According to HSE06+D3, TiSHCl [R3m] (+1.6% (0001) biaxial strain) has an electron effective mass of 1.49 m₀.
At the HSE06 level, YTiF6 [Fm-3m] (-0.5% (110) biaxial strain) shows a net spin moment of 0.12 Bohr magnetons per atom.